Simulation summary

V2CGe MAX phase, +1.12% shear strain between [1-100] and [11-20] by SevenNet-0 (machine-learned potential) -> strain-induced change in total energy 0.170 meV atom⁻¹, shear stress 0.408 GPa
cubic Ca4Au in Pm-3m, cubic by DFT-HSE06 (remark: without LO-TO splitting) -> maximum zone-center phonon frequency (no LO-TO splitting) 207 cm-1
orthorhombic Gd3PdRh5In3 in Imm2, orthorhombic by DFT-r2SCAN (remark: doubtful: the cell and its end members may not have kept one structure) -> enthalpy of mixing ΔH_mix from the Fm-3m end members GdPd2In and GdRh2In 18.49 meV atom⁻¹
MgCN2 in R-3m by DFT-PBEsol (remark: doubtful: it relaxed to a cell whose proportions differ from the given one's by over 8%) -> computed bandgap 3.64 eV
tetragonal MoRuAl in I4mm, tetragonal by WC -> in-plane ρ0 × λ (⊥ c) 11.79 10⁻¹⁶ Ω m², ρ0 × λ (∥ c) 12.08 10⁻¹⁶ Ω m²
cubic Mg6SnS8 in Fm-3m, cubic by RS-DDH -> computed direct gap Eg,dir 2.810 eV
Na2GeMoN4 in I-4, -1.6% uniaxial strain along [001] by DFT-PBEsol -> computed bandgap 1.73 eV
trigonal SiBiTe3 in P-31m, trigonal by DFT (LDA) -> directionally averaged hole effective mass (harmonic mean) 0.283 m0, shear modulus (VRH average) 14.13 GPa, Hill-averaged Young's modulus 36.00 GPa, C11 65.35 GPa, C12 22.61 GPa
orthorhombic RuCoAl in Cmcm, orthorhombic, +1.6% biaxial strain in the (001) plane, other dimensions held by DFT-HSE06 -> electronic density of states near the Fermi level (within about 0.2 eV) 0.280 states/eV per atom, spin polarization near the Fermi level -10.67 %, maximum local spin moment 2.312 Bohr magnetons, strain-induced change in total energy 8.377 meV atom⁻¹, average in-plane normal stress (+ tensile, − compressive) 6.207 GPa
orthorhombic Ga2Al2N3P in Cmm2, orthorhombic by DFT-HSE06 -> computed direct gap Eg,dir 0.899 eV
orthorhombic Sc2Ni8AlIn in Immm, orthorhombic by DFT-r2SCAN -> mass density 7.099 g/cm3, mean distance to the closest neighbouring atom 2.428 angstrom, a-axis length 4.800 angstrom, lattice constant b 8.079 angstrom, unit-cell parameter c 8.459 angstrom, mean bond length at the Al site for 8-fold coordination 2.426 angstrom
LiNbO3-type zinc metatitanate by r2SCANh -> computed bandgap 4.19 eV [expt.: ZnTiO3 (R-3): band gap = 3.1 eV]
monoclinic NbTiGe2 in P2/m, monoclinic, on the lattice of HfTiGe2 by DFT-r2SCAN -> electron-phonon coupling constant λ 0.870, electron mean free path at room temperature 3.054 nm
triclinic Ir2SnGeSe8 in P-1, triclinic by optPBE-vdW -> average volume per atom 23.8 A^3/atom
rhombohedral SrPtAuZn in R3m, rhombohedral, on the lattice of SrPtCuZn by HISS+SOC (remark: doubtful) -> average Fermi velocity 7.823 10⁵ m/s
tetragonal SrHgF4 in P4/nmm, tetragonal, 2 + 2 superlattice by DFT-PBEsol -> bulk modulus 86 GPa
MgGa2Se4 in P-42m by rMGGAC (remark: doubtful: the run may have ended in a false, metastable or unconverged electronic or spin state) -> directionally averaged hole effective mass (harmonic mean) 0.965 m0
tetragonal Ti6Ru2CoNiCu2 in I4mm, tetragonal by DFT-HSE06 -> formation enthalpy -0.37 eV/atom
ζ′-Au5Sn, at 20 GPa by DFT-r2SCAN -> electronic density of states near the Fermi level (within about 0.2 eV) 0.235 states/eV per atom
Ga2Al5As2Sb5 in R3m by DFT-HSE06 -> average volume per atom 27.4 A^3/atom
tetragonal PbGeAs2 in I-42d, tetragonal by DFT-PBEsol -> formation enthalpy 0.12 eV/atom
Zn2GeSiP4 in I-4 by DFT-r2SCAN -> formation enthalpy -0.35 eV/atom
tetragonal CuAl3As2Se2 in P-4m2, tetragonal by DFT-PBEsol -> average volume per atom 22.1 A^3/atom
tetragonal SnGeAs2 in I-42d, tetragonal by HISS (remark: doubtful: it relaxed to a cell whose proportions differ from the given one's by over 8%) -> computed bandgap 0.00 eV
tetragonal TiNb5Sb2 in P-4m2, tetragonal by DFT-HSE06 (remark: without LO-TO splitting) -> maximum zone-center phonon frequency (no LO-TO splitting) 283 cm-1
hexagonal Li2Ba2BiAs in P-6m2, hexagonal by DFT-r2SCAN -> average volume per atom 30.4 A^3/atom
orthorhombic Y2MnRu3Si4 in C222, orthorhombic by DFT-r2SCAN -> mean bond length at the Ru site for 4-fold coordination 2.368 angstrom
RbNa2H3 in Immm, +1.5% uniaxial strain along [001] by r2SCAN0 -> computed direct gap Eg,dir 5.108 eV, strain-induced change in total energy 0.404 meV atom⁻¹, uniaxial stress (tension positive) 0.468 GPa
monoclinic Ca6Al2O in C2/m, monoclinic by WC (remark: doubtful: it includes the strain energy of another functional's geometry) -> formation enthalpy -0.82 eV/atom
TaMo7 in I4/mmm by DFT-PBEsol -> frequency of the lowest Γ-point optical mode (negative values denote imaginary frequencies) 135.4 cm-1, ab-plane electron-phonon resistivity at room temperature 5.301 μΩ·cm, phonon-limited resistivity along the c axis at room temperature 5.750 μΩ·cm, electron-phonon coupling constant λ 0.318, electron mean free path at room temperature 14.81 nm
MnAl in Pm-3m by rSCAN -> electronic density of states near the Fermi level (within about 0.2 eV) 0.462 states/eV per atom, average Fermi velocity 5.812 10⁵ m/s, spin polarization near the Fermi level -50.43 %, maximum local spin moment 3.504 Bohr magnetons [expt.: MnAl (τ, P4/mmm): ordered moment = 1.94 μB (for Mn)]
rhombohedral Lu2SbTe in R3m, rhombohedral, on the lattice of Y2SbTe by LDA (VWN) -> electronic density of states near the Fermi level (within about 0.2 eV) 0.616 states/eV per atom, average Fermi velocity 3.406 10⁵ m/s